Computed values

orthorhombic La<sub>4</sub>Ir<sub>3</sub>Ge in Pmm2, #25; r²SCAN; volume per atom 24.8 A^3/atom